First-principles data

## La$_{2}$NiO$_{4}$ (I4/mmm)
r2SCAN+U results
La 5d electron count per atom (filled states): 1.2
occupied La 5d band centre relative to the VBM: -3.41 eV
La 4f electron count per atom (filled states): 0.2
occupied La 4f band centre relative to the VBM: -2.53 eV
Ni 3d electron count per atom (filled states): 8.2
occupied Ni 3d band centre relative to the VBM: -2.86 eV

## LaN$_{2}$Rh$_{2}$Sr (P$\bar{4}$m2)
DFT-r2SCAN results
N 2p electron count per atom (filled states): 4.1
centre of gravity of the occupied N 2p states with respect to the Fermi energy: -4.36 eV

## GeO$_{12}$P$_{3}$Ta (R3c)
DFT-r2SCAN results
P 3p electron count per atom (filled states): 1.0
occupied P 3p band centre relative to the VBM: -5.42 eV
O 2p electron count per atom (filled states): 5.0
occupied O 2p band centre relative to the VBM: -3.04 eV

## double perovskite Eu$_{2}$HoO$_{6}$Ta
DFT-r2SCAN results
Eu 5d electron count per atom (filled states): 0.8
occupied Eu 5d band centre relative to the VBM: -5.88 eV
Eu 4f electron count per atom (filled states): 6.9
occupied Eu 4f band centre relative to the VBM: -0.09 eV
Ho 5d electron count per atom (filled states): 1.2
occupied Ho 5d band centre relative to the VBM: -6.16 eV

## K$_{4}$La$_{3}$S$_{8}$U (R$\bar{3}$m)
r2SCAN+rVV10 results
U 5f electron count per atom (filled states): 3.1
occupied U 5f band centre relative to the VBM: -0.40 eV
S 3p electron count per atom (filled states): 4.8
occupied S 3p band centre relative to the VBM: -3.47 eV

## InIrZr (P$\bar{6}$2m)
DFT-r2SCAN results
Zr 4d electron count per atom (filled states): 3.0
centre of gravity of the occupied Zr 4d states with respect to the Fermi energy: -2.42 eV
Ir 5d electron count per atom (filled states): 8.0
centre of gravity of the occupied Ir 5d states with respect to the Fermi energy: -2.80 eV
In 5s electron count per atom (filled states): 1.1
centre of gravity of the occupied In 5s states with respect to the Fermi energy: -6.44 eV

## Cs$_{2}$MnP$_{2}$Se$_{6}$ (P2$_{1}$/c)
r2SCAN+rVV10 results
Cs 5p electron count per atom (filled states): 6.0
occupied Cs 5p band centre relative to the VBM: -8.20 eV
Mn 3d electron count per atom (filled states): 5.3
occupied Mn 3d band centre relative to the VBM: -2.80 eV
P 3p electron count per atom (filled states): 3.0
Se 4p electron count per atom (filled states): 4.7

## Cs$_{2}$Cu$_{3}$KP$_{2}$ (R$\bar{3}$m)
r2SCAN+rVV10 results
P 3p electron count per atom (filled states): 4.5
occupied P 3p band centre relative to the VBM: -2.02 eV

## NiRuIn2 (P4/mmm)
DFT-r2SCAN results
Ni 3d electron count per atom (filled states): 9.0
centre of gravity of the occupied Ni 3d states with respect to the Fermi energy: -1.79 eV
Ru 4d electron count per atom (filled states): 7.6
centre of gravity of the occupied Ru 4d states with respect to the Fermi energy: -2.22 eV
In 5s electron count per atom (filled states): 1.0
centre of gravity of the occupied In 5s states with respect to the Fermi energy: -6.90 eV

## NiZrSnS3 (Cmcm)
r2SCAN+rVV10 results
S 3p electron count per atom (filled states): 4.6
centre of gravity of the occupied S 3p states with respect to the Fermi energy: -4.28 eV

## HfZrS (P3m1)
DFT-r2SCAN results
Hf 5d electron count per atom (filled states): 3.0
centre of gravity of the occupied Hf 5d states with respect to the Fermi energy: -2.55 eV
Zr 4d electron count per atom (filled states): 3.1
centre of gravity of the occupied Zr 4d states with respect to the Fermi energy: -2.29 eV
S 3p electron count per atom (filled states): 4.5
centre of gravity of the occupied S 3p states with respect to the Fermi energy: -6.10 eV

## Ga$_{3}$Mg$_{3}$Ru$_{2}$ (P$\bar{6}$2m)
DFT-r2SCAN results
Ru 4d electron count per atom (filled states): 7.7
centre of gravity of the occupied Ru 4d states with respect to the Fermi energy: -2.20 eV
Ga 4s electron count per atom (filled states): 1.3
centre of gravity of the occupied Ga 4s states with respect to the Fermi energy: -7.08 eV
Ga 4p electron count per atom (filled states): 2.6
centre of gravity of the occupied Ga 4p states with respect to the Fermi energy: -3.52 eV

## AuBaSbTe$_{3}$ (P2$_{1}$/m)
r2SCAN+rVV10 results
Sb 5p electron count per atom (filled states): 2.6
Te 5s electron count per atom (filled states): 1.9
occupied Te 5s band centre relative to the VBM: -11.26 eV
Te 5p electron count per atom (filled states): 4.7
occupied Te 5p band centre relative to the VBM: -2.69 eV

## B$_{2}$Fe$_{5}$MnNb$_{2}$ (P4/mbm)
DFT-r2SCAN results
Nb 4d electron count per atom (filled states): 4.2
centre of gravity of the occupied Nb 4d states with respect to the Fermi energy: -2.90 eV
Mn 3d electron count per atom (filled states): 5.8
centre of gravity of the occupied Mn 3d states with respect to the Fermi energy: -2.01 eV
Fe 3d electron count per atom (filled states): 6.8
centre of gravity of the occupied Fe 3d states with respect to the Fermi energy: -2.26 eV

## Au$_{4}$Hf (Pnma)
DFT-r2SCAN results
Hf 5d electron count per atom (filled states): 3.2
centre of gravity of the occupied Hf 5d states with respect to the Fermi energy: -3.35 eV
Au 5d electron count per atom (filled states): 9.6
centre of gravity of the occupied Au 5d states with respect to the Fermi energy: -5.02 eV

## Cl$_{6}$HfMg (P$\bar{3}$1c)
r2SCAN+rVV10 results
Hf 5d electron count per atom (filled states): 2.4
Cl 3p electron count per atom (filled states): 5.5
occupied Cl 3p band centre relative to the VBM: -1.43 eV

## Ti$_2$Ir$_2$BiSb (Pm, #6)
DFT-r2SCAN results
Bi 6p electron count per atom (filled states): 3.6
occupied Bi 6p band centre relative to the VBM: -3.58 eV
Sb 5s electron count per atom (filled states): 1.6
occupied Sb 5s band centre relative to the VBM: -10.22 eV
Sb 5p electron count per atom (filled states): 3.6
occupied Sb 5p band centre relative to the VBM: -3.81 eV

## BaO$_{8}$V$_{2}$Zn$_{2}$ (P$\bar{3}$)
DFT-r2SCAN results
O 2p electron count per atom (filled states): 5.0
occupied O 2p band centre relative to the VBM: -1.92 eV

## ReTc$_2$Se$_4$ (P1, #1)
DFT-r2SCAN results
Re 5d electron count per atom (filled states): 5.6
centre of gravity of the occupied Re 5d states with respect to the Fermi energy: -4.25 eV
Tc 4d electron count per atom (filled states): 5.9
centre of gravity of the occupied Tc 4d states with respect to the Fermi energy: -3.85 eV
Se 4p electron count per atom (filled states): 4.3
centre of gravity of the occupied Se 4p states with respect to the Fermi energy: -4.48 eV

## Ir$_{3}$La$_{2}$MgSn$_{4}$ (P$\bar{4}$m2)
DFT-r2SCAN results
Sn 5s electron count per atom (filled states): 1.4
centre of gravity of the occupied Sn 5s states with respect to the Fermi energy: -7.90 eV
Sn 5p electron count per atom (filled states): 2.8
centre of gravity of the occupied Sn 5p states with respect to the Fermi energy: -3.08 eV

## InMg$_{3}$Rh$_{2}$ (Cmmm)
DFT-r2SCAN results
Rh 4d electron count per atom (filled states): 8.8
centre of gravity of the occupied Rh 4d states with respect to the Fermi energy: -2.12 eV
In 5s electron count per atom (filled states): 1.3
centre of gravity of the occupied In 5s states with respect to the Fermi energy: -6.54 eV
In 5p electron count per atom (filled states): 2.9
centre of gravity of the occupied In 5p states with respect to the Fermi energy: -3.23 eV

## AgAl$_{4}$La$_{2}$Pt$_{3}$ (P$\bar{4}$m2)
DFT-r2SCAN results
Ag 4d electron count per atom (filled states): 9.7
centre of gravity of the occupied Ag 4d states with respect to the Fermi energy: -5.62 eV
Al 3p electron count per atom (filled states): 2.1
centre of gravity of the occupied Al 3p states with respect to the Fermi energy: -2.98 eV

## AlF$_{5}$Mg (Immm)
DFT-r2SCAN results
Al 3p electron count per atom (filled states): 0.5
occupied Al 3p band centre relative to the VBM: -3.54 eV
F 2p electron count per atom (filled states): 5.7
occupied F 2p band centre relative to the VBM: -2.01 eV

## NaCuScCl6 (C2)
r2SCAN+U results
Cu 3d electron count per atom (filled states): 9.3
occupied Cu 3d band centre relative to the VBM: -3.21 eV
Sc 3d electron count per atom (filled states): 1.5
Cl 3p electron count per atom (filled states): 5.5
occupied Cl 3p band centre relative to the VBM: -1.61 eV

## V2SiO7 (Pa-3)
DFT-r2SCAN results
V 3d electron count per atom (filled states): 2.9
occupied V 3d band centre relative to the VBM: -3.63 eV
Si 3p electron count per atom (filled states): 0.7
occupied Si 3p band centre relative to the VBM: -5.40 eV
O 2p electron count per atom (filled states): 4.8
occupied O 2p band centre relative to the VBM: -2.69 eV

## GaI$_{6}$O$_{18}$Rb$_{3}$ (P$\bar{1}$)
DFT-r2SCAN results
I 5p electron count per atom (filled states): 2.2
occupied I 5p band centre relative to the VBM: -5.20 eV
O 2p electron count per atom (filled states): 5.0
occupied O 2p band centre relative to the VBM: -2.48 eV

## C$_{12}$H$_{8}$Cl$_{2}$N$_{2}$O$_{4}$S (P$\bar{1}$)
r2SCAN+rVV10 results
C 2p electron count per atom (filled states): 2.7
occupied C 2p band centre relative to the VBM: -4.83 eV
H 1s electron count per atom (filled states): 0.6
occupied H 1s band centre relative to the VBM: -5.95 eV
O 2p electron count per atom (filled states): 4.6
occupied O 2p band centre relative to the VBM: -3.80 eV

## Bi$_{4}$CaIn$_{2}$Sr$_{2}$ (C2/m)
r2SCAN+rVV10 results
In 5s electron count per atom (filled states): 1.3
centre of gravity of the occupied In 5s states with respect to the Fermi energy: -5.78 eV
In 5p electron count per atom (filled states): 2.0
Bi 6s electron count per atom (filled states): 1.8
centre of gravity of the occupied Bi 6s states with respect to the Fermi energy: -11.28 eV
Bi 6p electron count per atom (filled states): 4.0

## S$_{3}$Sr$_{2}$Y (Fddd)
r2SCAN+rVV10 results
Y 4d electron count per atom (filled states): 2.0
S 3p electron count per atom (filled states): 5.1
centre of gravity of the occupied S 3p states with respect to the Fermi energy: -4.75 eV

## GaPV$_{6}$ (Pm$\bar{3}$)
DFT-r2SCAN results
V 3d electron count per atom (filled states): 4.0
centre of gravity of the occupied V 3d states with respect to the Fermi energy: -1.51 eV
Ga 4s electron count per atom (filled states): 1.2
centre of gravity of the occupied Ga 4s states with respect to the Fermi energy: -7.44 eV
Ga 4p electron count per atom (filled states): 2.8
centre of gravity of the occupied Ga 4p states with respect to the Fermi energy: -2.79 eV

## O$_{6}$Ra$_{2}$ThTi (Fm$\bar{3}$m)
DFT-r2SCAN results
O 2p electron count per atom (filled states): 5.0
occupied O 2p band centre relative to the VBM: -1.64 eV

## La$_{6}$S$_{2}$Se$_{3}$Te (C2/m)
r2SCAN+rVV10 results
La 5d electron count per atom (filled states): 2.1
La 4f electron count per atom (filled states): 0.2
centre of gravity of the occupied La 4f states with respect to the Fermi energy: -2.25 eV
Te 5s electron count per atom (filled states): 1.5
centre of gravity of the occupied Te 5s states with respect to the Fermi energy: -12.23 eV
Te 5p electron count per atom (filled states): 4.3